Calculated properties

t-ZrO2 (101) slab in vacuum (P42/nmc, 5 cation layers), 4 adsorbed H2O per face per 45 Å² surface unit cell, indices based on a 3.6 × 3.6 × 5.2 Å unit cell / one-shot HSE06 on r²SCAN+rVV10 orbitals and geometries (remark: this method missed its lab check; sensitive to the arrangement of H; the k-mesh can miss a band edge) / ionisation energy (from the bulk band edge, mean of both faces): 6.59 eV
slab model of the orthorhombic Pca21 Hf0.5Zr0.5O2 (100) surface (free-standing, 6 cation layers), polar axis along c, alternating Hf and Zr planes, 2 HF adsorbed per 26 Å² surface cell on each side / one-shot HSE06 on r²SCAN+rVV10 orbitals and geometries (remark: this method missed its lab check; sensitive to the arrangement of H; the k-mesh can miss a band edge) / ionisation energy (from the bulk band edge, polarization's positive face): 8.25 eV / ionisation energy (from the bulk band edge, polarization's negative face): 8.43 eV
m-HfO2 (010) slab in vacuum (P21/c, 6 cation layers), bare slab subjected to a biaxial strain of -1.5% / r²SCAN+rVV10 (remark: the same calculation in HSE06 missed its lab check; the k-mesh can miss a band edge) / ionisation energy (from the bulk band edge, mean of both faces): 8.44 eV
freestanding anatase (I41/amd) TiO2 (110) slab with 10 cation layers, uncovered surfaces / r²SCAN+rVV10 (remark: the same calculation in HSE06 missed its lab check; the k-mesh can miss a band edge) / ionisation energy (from the bulk band edge, mean of both faces): 7.27 eV